Computed values

DFT-r2SCAN gives Bi<sub>2</sub>RuVO<sub>6</sub> (P4/mmm) (remark: doubtful) a total magnetic moment per atom of 0.07 μB/atom. SevenNet-l3i5 (machine-learned potential) gives Cd<sub>2</sub>SnO<sub>4</sub> (Fd-3m) a relative energy vs. the Imma polymorph of 100.0 meV/atom. HSE03 gives GeSi2 (P3m1) a calculated lowest direct bandgap of 1.117 eV. EAM (force field) predicts that Ni3Cu5 (Cm) has a lowest Γ-point phonon frequency excluding acoustic modes (imaginary reported as negative) of 110.4 cm-1. PET-MAD-S 1.6 (machine-learned potential) gives Ga<sub>2</sub>Al<sub>2</sub>B<sub>3</sub>As<sub>7</sub> (I-4m2) a lowest Γ-point phonon frequency excluding acoustic modes (imaginary reported as negative) of 60.41 cm-1. DFT-PBEsol gives AlB<sub>5</sub>P<sub>6</sub> (Cm) (-1.6% uniaxial strain along [100]) a calculated lowest direct bandgap of 1.213 eV. BLYP predicts that hexagonal WC (P-6m2) has a density of states within about 0.2 eV of the Fermi energy of 0.160 states/eV per atom, a mean carrier speed at the Fermi energy of 5.081 10⁵ m/s, a free-carrier plasma energy averaged over all directions of 3.182 eV, an ω<sub>p</sub> (basal plane) of 3.257 eV, a free-carrier plasma energy in the c direction of 3.027 eV and a bulk resistivity × MFP, directional mean of 25.49 10⁻¹⁶ Ω m². DFT (LDA) gives Nb<sub>2</sub>CN (P4/mmm) (-1% biaxial strain in the (001) plane) a calculated band gap of 0.00 eV.